Compound  System  Method  Remark  Activation energy E_a measured from the adsorbed state [eV]  Transition-state energy relative to the separated reactants [eV]  Reverse barrier from the adsorbed products [eV]  Largest energy rise from any state to any later state along the reaction coordinate, including product desorption [eV]
(101) surface of α-cristobalite SiO2 with 4.9 Q³ silanols per nm²  reaction O-H* + WCl6 → O-WCl5* + HCl (first ligand exchange), 1.63 nm² surface cell  RPBE//r²SCAN+rVV10  r2SCAN+rVV10 missed its lab check on barriers; a lower path may exist  1.22  1.52  1.19  1.52